Simulation summary

r2SCAN run on MoAl5 [P-1], neutral Al vacancy (next to 9 Al and 3 Mo), 36-atom cell finished: mean outward NN displacement Δr around the defect = -0.035 Å, maximum atomic displacement in the host lattice = 0.127 Å
r2SCAN+D3(BJ) run on ordered Zr0.5Ti0.5Si [No. 31], (0 1 0) surface plane, 20.1-Å-thick slab finished: surface formation energy = 2.94 J/m²
HSE06@PBE run on Sn2F3I [No. 63], (1 1 0) surface plane, 4.1-Å-thick slab finished: theoretical E_g = 3.56 eV
PBEsol run on AlGa3Te2SeS, sheet (remark: doubtful) finished: electron affinity = 4.11 eV